With DD-RSH-CAM, we obtain for K on Al's site in CuAu-ordered GaAlAs2 (space group P-4m2) (an ordered alloy) a distance from the K atom to its nearest neighbour, As (charge +1) of 2.92 Å, a displacement of the K atom from the lattice site (charge +1) of 0.79 Å, a distance from the K atom to its nearest neighbour, As (charge 0) of 2.82 Å, a displacement of the K atom from the lattice site (charge 0) of 1.04 Å, a distance from the K atom to its nearest neighbour, As (charge -1) of 2.86 Å and a displacement of the K atom from the lattice site (charge -1) of 0.98 Å.